Computed values

DFT-r2SCAN predicts that monoclinic AgCuNa2PdPt in P21/m has a density of 8.15 g/cm³, an energy above competing phases of 36 meV/atom, a cohesive energy of 3.29 eV/atom and a states at Fermi level of 0.30 per eV per atom. DFT-HSE06 gives monoclinic Al2H6B3C3P5O20 in P21 a calculated least direct gap of 6.45 eV, a density of 2.37 g/cm³ and an energy above competing phases of 40 meV/atom. DFT-r2SCAN predicts that Ba2Ta2O7 in Immm has a bulk modulus of 122 GPa. DFT-r2SCAN predicts that triclinic Ge4Zr5 in P1 has a shear modulus of 71 GPa and a Young's modulus of 178 GPa. DFT-r2SCAN predicts that tetragonal CsCu6O8 in P4/m (remark: the magnetic order is undecided) has a largest atomic moment of 0.38 μB, a magnetisation of 0.00 T and a size of the spin polarisation at Fermi level of 0.00 %. DFT-r2SCAN gives monoclinic Al3HO5 in C2 an electronic permittivity by r2SCAN of 3.00. DFT-r2SCAN predicts that the (111) face of cubic HfZn in Pm-3m has a work function of 4.00 eV. DFT-r2SCAN predicts that the (30-31) face of hexagonal Au4CuRb in P-6m2 has a surface energy of 0.70 J/m². DFT-r2SCAN gives the (112) face of tetragonal SrZn4 in I4/mmm a surface energy of 0.79 J/m². DFT-r2SCAN gives tetragonal CoCu10Si in I4/mmm a density of 8.67 g/cm³, an energy above competing phases of 61 meV/atom, a cohesive energy of 4.05 eV/atom and a states at Fermi level of 0.31 per eV per atom. r2SCAN+U predicts that Sn8W8O33 in P1 has a density of 7.35 g/cm³ and an energy above competing phases of 44 meV/atom. r2SCAN, against HSE06's band edges gives Ni on Cu's site in Cu3TaSeS3 in R3m a defect's donor level, below the conduction-band bottom of 2.30 eV, a dopant acceptor level above the valence-band top of 1.61 eV and a defect's deepest level, from the nearer band edge of 1.15 eV. DFT-HSE06 gives wolframite InO4Ta in P2/c a calculated least direct gap of 5.53 eV, a density of 8.25 g/cm³ and an energy above competing phases of -54 meV/atom. DFT-r2SCAN predicts that orthorhombic GeO4Ti in Pmn21 has a shear modulus of 132 GPa and a Young's modulus of 335 GPa. DFT-r2SCAN gives PtAg2F in R-3m a density of 12.19 g/cm³ and a states at Fermi level of 0.236 per eV per atom. r2SCAN+rVV10 gives KNa5(C2O4)3 in P-1 an energy of formation of -1.68 eV per atom. DFT-HSE06 predicts that triclinic Cr2Li2O7 in P-1 has a calculated band gap of 3.76 eV. DFT-HSE06 predicts that neutral Va_{O} in rhombohedral Cd3HgO14Ta4 in R-3m (μ_O at the O-rich limit) has a defect formation energy of 2.24 eV. DFT-r2SCAN predicts that the (112) surface of Ni5AlP in P4/mmm (no spin) has a work function of 4.97 eV. DFT-r2SCAN predicts that LiMgSbO4 in I-42d has a shear modulus of 59 GPa and a Young's modulus of 152 GPa. DFT-r2SCAN gives triclinic Bi8Ge3O18 in P1 a bulk modulus of 34 GPa. HSEsol predicts that orthorhombic NbO4Rh in Pna21 has a calculated band gap of 2.72 eV. HSEsol predicts that triclinic O32Sb2Sn23Sr7 in P1 has an energy of formation of -1.63 eV per atom. the study of doping limits (r2SCAN+rVV10, against HSE06's band edges) predicts that CdIn2SnAs4 in I-42m has a n-type doping limit below the conduction-band bottom of -0.55 eV and a p-type doping limit above the valence-band top of 0.18 eV.